crystal, space group, method, density ρ [g/cm³], energy relative to competing phases [meV per atom]
Nd5AgSe8, I-4, r²SCAN, 6.82, 23